ZnGa2SiAs4 (No. 121)
functional: LDA
formation energy: -0.3 eV atom⁻¹

SrAg4Ge2 (No. 65), (100) surface plane, 8.8 Å thick film
functional: PBEsol
γ_surf: 1.0 J m-2

Fe6B2Si (No. 71)
functional: PBEsol
density of electronic states g(E) within roughly 0.4 eV on either side of the Fermi level: 1.013 states/eV per atom
spin polarisation of the electronic states near the Fermi level: -12.95 %
largest on-site spin moment: 1.655 μ_B

copper(I) tetracyanoborate (No. 215)
functional: SCAN+rVV10
volume per atom: 15 Å^3/atom

AgCu7 (No. 123), (110) surface plane, 5.5 Å thick film
functional: EAM (force field)
γ_surf: 1.2 J m-2

Zr4NbN5 (No. 166), neutral vacancy on the zirconium sublattice (site 2 of 2), 30-atom cell, μ_i = μ_i(pure element)
functional: PBEsol
formation energy E_f: 3.6 eV

Ti3CoZn2 (No. 123)
functional: LDA
calculated bandgap: 0.0 eV

CsTlZn2Sb2 (No. 164), neutral vacancy on the zinc sublattice, 24 atoms/cell
functional: r2SCAN+rVV10
remark: doubtful: the moment doesn't fit the electron count, so bands are partly filled on this k-mesh
total spin moment m_s of the cell: 1.381 μ_B
largest on-site spin moment: 0.143 μ_B